Calculations on MoAs in P4/nmm (on the lattice of MoSi) with PBEsol yield a basal-plane ρλ of 7.968 10⁻¹⁶ Ω m² and a ρ × λ parallel to the c axis of 10.76 10⁻¹⁶ Ω m².
With HSE06, we obtain for Ta$_{6}$NiPt$_{3}$ in Amm2 (-1.5% biaxial strain in the (100) plane) a density of states N(E) averaged over approximately E$_{F}$ ± 0.2 eV of 0.585 states/eV per atom, a strain energy per atom of 9.944 meV/atom and an average of the two in-plane principal stresses (tension taken as positive) of -6.325 GPa.